CuCrS2 (copper chromium sulfide) in R3m, no. 160, (0001)-plane biaxial strain: +3%, cell clamped out of plane by PBEsol → magnetization M 0.75 μB per atom
CdMnPI in Cm, no. 8, (001) plane strained biaxially by -1% by PBEsol → magnetization M 0.00 μB per atom
CsCl-type MnZn, (001)-plane biaxial strain: +1.6%, cell clamped out of plane by optB88-vdW → magnetization M 0.00 μB per atom
FeScO3 (iron scandium oxide) in R32, no. 155 by r2SCAN → magnetization M 0.00 μB per atom